{"formula": "SiO2/Si3N4", "case": "Si atom (bonded to 3 O at 1.59 to 1.62 Å and 1 N at 1.69 Å; 4.2 Å from the defect's centre; 0.4 Å into the amorphous SiO2 from the interface) at interstitial O (charge +1; spin moment 1 μB; 0.6 Å into the amorphous Si3N4 from the interface) in a stack", "xc": "HSE06", "remark": "one small model of the interface", "ground-state IAO charge of Si [e]": 1.73}